Simulation summary

amorphous In-Ga oxide (In:Ga = 1:5), O atom (bonded to 3 Ga; 3.58 Å from the defect) at an O vacancy (charge 0; the missing O was bonded to 3 Ga; nearest metals Ga at 1.5 Å, Ga at 1.8 Å, Ga at 2.4 Å, Ga at 2.9 Å and In at 3.6 Å) by LAK on r2SCAN geometries (remark: such values missed their lab check; a learned potential made the glass) -> oxygen-17 quadrupolar coupling C_Q 4.46 MHz
amorphous indium gallium oxide with an atomic In:Ga ratio of 1:2, O atom (bonded to 2 In and 1 Ga; 2.57 Å from the defect) at an O vacancy holding one H (charge +1; as H on metal; the missing O was bonded to 1 In and 3 Ga; nearest metals Ga at 1.9 Å, Ga at 1.9 Å, Ga at 2.2 Å, In at 2.3 Å and Ga at 3.4 Å) by LAK on r2SCAN geometries (remark: such values missed their lab check; a learned potential made the glass) -> oxygen-17 quadrupolar coupling C_Q -3.90 MHz
amorphous In-Ga-Zn oxide (In:Ga:Zn = 1:1:4), O atom (bonded to 1 In and 3 Zn; 3.17 Å from the defect) at an O vacancy with one H 3.8 Å away (charge -1; as H on metal; the missing O was bonded to 1 In, 1 Ga and 2 Zn; the metals nearest to the vacant site are Zn at 1.6 Å, In at 1.6 Å, Zn at 2.1 Å, Zn at 2.4 Å and Ga at 2.9 Å) by HSE06 on r2SCAN geometries (remark: such values missed their lab check; a learned potential made the glass; it may ionize in a larger cell; metals trap two of the electrons, and in HSE06 such forms are almost never as stable as charge +1) -> oxygen-17 quadrupolar coupling C_Q 3.15 MHz
amorphous InGaZnO_x (In/Ga/Zn molar ratio 4/1/1), O atom (bonded to 3 In; 2.78 Å from the defect) at an O vacancy holding two H (charge 0; as two H on metals; the missing O was bonded to 4 In; nearest metals In at 2.1 Å, In at 2.2 Å, In at 2.3 Å, In at 2.4 Å and Ga at 3.2 Å) by r²SCAN (remark: such values missed their lab check; a learned potential made the glass) -> oxygen-17 quadrupolar coupling C_Q 5.54 MHz, η_Q 0.33
amorphous-phase Ga2O3, O atom (bonded to 3 Ga at 1.87 to 1.91 Å) (the lower in coupling of 2 such), quenched sample no. 5, free of defects by r²SCAN (remark: such values missed their lab check; a learned potential made the glass) -> oxygen-17 quadrupolar coupling C_Q 5.53 MHz, η_Q 0.23
amorphous In-Ga-Zn oxide (In:Ga:Zn = 1:2:1), O atom (bonded to 1 In and 2 Ga at 1.83 to 2.19 Å), defect-free, quenched sample 6 by HSE06 on r2SCAN geometries (remark: such values missed their lab check; a learned potential made the glass) -> oxygen-17 quadrupolar coupling C_Q 6.01 MHz
amorphous In-Ga-Zn oxide (In:Ga:Zn = 2:3:1), O atom (neighbours Ga at 1.82 Å (which has 4 O), Ga at 1.86 Å (4 O), In at 2.19 Å (5 O); 3.24 Å from the defect) at an O vacancy holding one H (charge -1; as H on metal; the missing O was bonded to 1 In, 1 Ga and 2 Zn; nearest metals Zn at 1.8 Å, Zn at 1.9 Å, Ga at 2.1 Å, In at 2.4 Å and In at 3.4 Å) by r²SCAN (remark: such values missed their lab check; a learned potential made the glass; metals trap two of the electrons, and in HSE06 such forms are almost never as stable as charge +1) -> oxygen-17 quadrupolar coupling C_Q 4.59 MHz, η_Q 0.64
amorphous-phase In2O3, O atom (bonded to 4 In; 2.02 Å from the defect) at interstitial H (charge +1; as a hydroxyl; nearest metals In at 2.4 Å, In at 2.4 Å, In at 2.5 Å, In at 2.7 Å and In at 3.5 Å) by LAK on r2SCAN geometries (remark: such values missed their lab check; a learned potential made the glass; the structure isn't a minimum in HSE06) -> oxygen-17 quadrupolar coupling C_Q 1.88 MHz
amorphous InGaZnO_x (In/Ga/Zn molar ratio 5/1/3), O atom (bonded to 2 In and 2 Zn at 1.91 to 2.23 Å) (the higher in coupling of 2 such), quenched sample no. 5, free of defects by r²SCAN (remark: such values missed their lab check; a learned potential made the glass) -> oxygen-17 quadrupolar coupling C_Q 1.02 MHz, η_Q 0.87
amorphous gallium zinc oxide with an atomic Ga:Zn ratio of 5:1, O atom (bonded to 2 Ga and 1 Zn; to 3 Ga and 1 Zn without the defect; 2.87 Å from the defect) at an O vacancy holding two H (charge +2; as one H on metal and a hydroxyl; the missing O was bonded to 3 Ga; nearest metals Ga at 1.6 Å, Ga at 2.6 Å, Ga at 3.0 Å, Ga at 3.3 Å and Ga at 3.3 Å) by HSE06 on r2SCAN geometries (remark: such values missed their lab check; a learned potential made the glass) -> oxygen-17 quadrupolar coupling C_Q 4.80 MHz
amorphous InGaZnO_x (In/Ga/Zn molar ratio 2/1/3), O atom (bonded to 2 In and 1 Ga; 2.83 Å from the defect) at an O vacancy with two H 3.6 and 3.9 Å away (charge +2; as one H on metal and a hydroxyl; the missing O was bonded to 1 In and 3 Zn; the metals nearest to the vacant site are Zn at 1.7 Å, Zn at 2.2 Å, Zn at 2.2 Å, In at 2.5 Å and Zn at 3.0 Å) by HSE06 on r2SCAN geometries (remark: such values missed their lab check; a learned potential made the glass) -> oxygen-17 quadrupolar coupling C_Q 3.31 MHz
amorphous Ga-Zn oxide (Ga:Zn = 1:5), O atom (bonded to 1 Ga and 2 Zn; 3.06 Å from the defect) at an O vacancy (charge 0; the missing O was bonded to 2 Ga and 1 Zn; nearest metals Ga at 1.3 Å, Ga at 1.5 Å, Zn at 2.6 Å, Zn at 3.1 Å and Zn at 3.1 Å) by HSE06 on r2SCAN geometries (remark: such values missed their lab check; a learned potential made the glass) -> oxygen-17 quadrupolar coupling C_Q 3.81 MHz